Computed values

Formula  Space group  Case  Theory  Remark  Hole mass (harmonic mean over directions) [m_e]
Mg5ZnSe4Te2  P3m1, trigonal  -  mBJ  -  0.630
C4H10N2O4  P21/c, monoclinic  -  r2SCAN+D3(BJ)  doubtful  3.138
C18H4F4N4S4  P-1  at 1.5 GPa  r2SCAN+D3(BJ)  -  1.445
LaNbO4  I41/amd  -  SCAN  doubtful  1.749